Simulation summary

- orthorhombic BaIn$_{2}$Sb$_{4}$ in #62, temperature: 600, bands: hse06, carriers: holes, doping: 19: AMSET without the carriers' screening of phonons (r2SCAN's bands fitted to HSE06's, with spin-orbit coupling) thermoelectric power from AMSET for 10¹⁹ holes/cm³ at 600 K 261 μV/K, AMSET power factor S²σ at optimal hole doping at 600 K 4.6 μW/(cm K²), AMSET best-axis power factor S²σ at optimal hole doping at 600 K 15.8 μW/(cm K²), p-type power factor anisotropy at 600 K (AMSET, best-axis peak over worst-axis value at the same doping) 86.1, maximum p-type thermoelectric figure of merit at 600 K (assumed κ$_{L}$) 0.23